DFT results

compound  symmetry  case  method  remark  result
cubic indium(III) oxide  -  silicon-nitrogen pair (Si_In–N_O), charge +3, C1 symmetry, local vibrational mode: the 3rd highest of 6  r2SCAN  -  share of the mode's kinetic energy (on the defect's Si) 0.45; share of the mode's kinetic energy (on an O 1.73 Å from the defect's Si) 0.33; share of the mode's kinetic energy (on an O 1.74 Å from the defect's Si) 0.15; angle of the motion from a ⟨110⟩ direction (for the defect's Si) 4 degrees
freestanding (011)-oriented ZrO2 thin film 8 cation layers thick, cut from the ferroelectric orthorhombic Pca2_1 phase  -  without surface passivation, polar axis along [001], surfaces designated by the film's polarization as cut  r2SCAN+rVV10  not checked against measurements; the film left that phase as it relaxed, and what it became depends on the search  effective coordination number in cation layer 7 (counted from the polarization's positive face) 6.5; effective coordination number in cation layer 8 (counted from the polarization's positive face) 5.6
Te-doped rutile TiO2 (3 Te replacing Ti in 8 formula units)  -  one special quasirandom structure, relaxed to zero stress, C2, a ≤ b in the ideal rutile setting  PBEsol  the same calculation in r2SCAN+rVV10 missed its lab check; the cell is polar, so this may be a frozen ferroelectric's response; undoped rutile TiO2 comes out much too soft  soft-mode frequency along a 135 cm-1; soft-mode frequency along b 135 cm-1; soft-mode frequency along c 160 cm-1; soft-mode share of the ionic permittivity along a 0.32; soft-mode share of the ionic permittivity along b 0.32; soft-mode share of the ionic permittivity along c 0.37
Si3N4 (amorphous, surface NH2: 4.3 nm⁻², surface NH: 4.3 nm⁻²)  -  etch step (*N)3Si(NH2) + HF(g) + H2O(g) → (*N)2SiF(NH2) + *NH + H2O(g) (HF breaking the Si-N back bond, with H2O as the proton's relay), surface Si with pre-reaction bonds to N of 1.73, 1.73, 1.79 and 1.79 Å, of which the 1.79 Å one breaks, lateral cell area 1.16 nm²  rev-vdW-DF2//r2SCAN+rVV10  r2SCAN+rVV10 missed its lab check on barriers; a higher saddle may lie on the way; a lower path may exist; its edge-sharing tetrahedra may be unusually reactive; one patch of a glass that a learned potential made; one site of one small amorphous model; the surface is metastable, as it has a lower form  activation barrier (from the adsorbed state) 1.25 eV; transition-state energy (relative to the separated reactants) -0.43 eV; reverse barrier (from the adsorbed products) 0.51 eV
Cu (copper)  #225  1/6[11-2](111) slip, 3% out-of-plane compression, with work against the resulting constant stress counted in the energy  LDA on r2SCAN geometries  not checked against measurements  unstable stacking fault energy (relaxed only along the normal) 259 mJ/m²; fault energy after the whole slip (relaxed only along the normal) 62.4 mJ/m²
F⁻-induced Si–O bond scission in the SiO2 model cluster SiF3-OSi(OH)2F in water  -  3 extra explicit H2O, [etchant] = 1 M, associative pathway  PBE0-D3(BJ)/SMD//B3LYP-D4  this method missed its lab check  Gibbs energy of the reactant complex relative to the separated reactants (25 °C) 4.9 kJ/mol; Gibbs energy of the first intermediate relative to the separated reactants (adduct, 25 °C) -46.2 kJ/mol; Gibbs energy of the second transition state relative to the separated reactants (Si-O forms, 25 °C) -17.4 kJ/mol; Gibbs energy of the second intermediate relative to the separated reactants (adduct, 25 °C) -32.3 kJ/mol; Gibbs energy of the third transition state relative to the separated reactants (Si-O breaks and 2 H transfers, 25 °C) 2.9 kJ/mol; Gibbs energy of the product complex relative to the separated reactants (25 °C) -34.7 kJ/mol
Pca21 Al:HfO2 (12.5% Al on the cation sublattice, 3.12% compensating V_O on the O sublattice, dopants filling adjacent (001) cation planes in sequence)  -  fully relaxed Hf28Al4O62 supercell, single-domain, x_1 along the long axis and x_3 along P, with P referenced to fluorite  r2SCAN  not checked against measurements  piezoelectric constant e33 -1.10 C/m²; piezoelectric constant e31 -2.17 C/m²; piezoelectric constant e32 -1.23 C/m²; piezoelectric constant e15 -0.42 C/m²; piezoelectric constant e24 0.83 C/m²
Si–H bond scission by NH3(aq) in the Si(SiH3)3–H cluster model of Si  -  3 additional explicit water molecules, 1 M etchant, direct pathway without adduct formation  ωB97M-V/C-PCM//B3LYP-D4  this method missed its lab check; the change with temperature is unreliable  log10 of the Eyring rate per bond in s⁻¹ (80 °C, 1 mol/L of etchant) -14.1
Si (silicon)  #227  decohesion at a (111) layer of interstitial lithium atoms, Li areal density 1.95 nm⁻², i.e. 1 per 4 in-plane primitive cells, uncharged cell, interlayer spacing 2.36 Å at the cut  PBEsol on rescaled r2SCAN geometries  not checked against measurements; may depend on the slab's thickness; less certain, as the guest may lift the face's reconstruction  change in the relaxed work of separation per Li atom (its segregation energy from the crystal to the new surface, negative if it embrittles) -0.84 eV; relative change in the relaxed work of separation (from the pure crystal's) -9.3 %; relaxed work of separation (both faces together) 2.57 J/m²
an extra O atom in amorphous Ir45Ta55  -  mean over cells, no tunneling  RPBE + harmonic transition-state theory on rescaled r2SCAN geometries and vibrations  not checked against measurements; a site's energy may be too low, if the glass itself settled; for H in metallic glasses such barriers are mostly above the measured ones; a learned potential made the glass; may be off by several orders of magnitude  log10 of the diffusivity in m²/s (25 °C) -40.4; log10 of the diffusivity in m²/s (100 °C) -33.6; log10 of the diffusivity in m²/s (400 °C) -21.5
Ge(111), with one H on each top Ge atom, after replacing 2.4 H per nm² by I  -  reaction H(surface) + HI(g) → I(surface) + H2(g), 1.25 nm² cell  rev-vdW-DF2//r2SCAN+rVV10  r2SCAN+rVV10 missed its lab check on metals  mean reaction energy (from zero up to this coverage) -1.08 eV; mean reaction energy (from 0.8 per nm² up to this coverage) -1.07 eV
InGaZnO4 with an amorphous structure  -  24 Ga atoms, defect-free, melt-quenched sample 5  r2SCAN  not checked against measurements; a learned potential made the glass  standard deviation over atoms of the initial-state Ga 1s shift 0.24 eV; lowest initial-state Ga 1s binding-energy shift (relative to their mean) -0.46 eV; highest initial-state Ga 1s binding-energy shift (relative to their mean) 0.43 eV
TiN (100), bare  -  reaction [C2H5O]* + Ru(dmbd)(CO)3 → [C2H5O]Ru(dmbd)(CO)2* + CO (Ru(dmbd)(CO)3 = tricarbonyl(2,3-dimethylbutadiene)ruthenium) at a full inhibitor layer of ethanol (bound by EtOH → C2H5O* + ½ H2; 6.7 per nm²), less one molecule per cell,, 1.78 nm² supercell  r2SCAN+rVV10  an unconfirmed saddle  Bader charge of the reacting O atom at the transition state -1.13 e; Bader charge of the reacting Ru atom at the transition state 0.74 e; Bader charge of the reacting C atom at the transition state 1.08 e
In-Ga-Zn oxide (amorphous, 2:1:1 metal atomic ratio)  -  O atom (bonded to 1 In, 1 Ga and 2 Zn at 1.84 to 2.64 Å), defect-free, melt-quenched sample 4  LAK on r2SCAN geometries  such values missed their lab check; a learned potential made the glass  quadrupole coupling C_Q of ¹⁷O -4.03 MHz
dehydrated surface of amorphous SiO2 bearing strained, exposed Si centers and 1.4 free OH groups per square nanometer  -  reaction [C6H5N]H* + MoCl5 → [C6H5N]MoCl4* + HCl at a full inhibitor layer of aniline (bound by aniline → C6H6N* + H*; 1.4 per nm²), less one molecule per cell,, A = 1.45 nm², P = 10 Pa  transition-state theory on rev-vdW-DF2//r2SCAN+rVV10  not checked against measurements; one patch of a glass that a learned potential made; the slab has a lower form; with estimated vibrations  log10 of the net rate per site in s⁻¹, ignoring competing reactions (250 °C) -11.1; log10 of the net rate per site in s⁻¹, ignoring competing reactions (400 °C) -8.7; log10 of the net rate per site in s⁻¹, ignoring competing reactions (550 °C) -7.2
unsupported 6-cation-layer HfO2 (100) slab cleaved from the antipolar Pbca phase  -  Miller indices referred to a 10.0 × 5.2 × 5.0 Å cell, under +1.5% biaxial strain, clean surfaces  r2SCAN+rVV10  not checked against measurements; it may have no barrier to the lower form; only metastable; the k-mesh can miss a band edge  electron affinity (from the bulk band edge, mean of both faces) 3.18 eV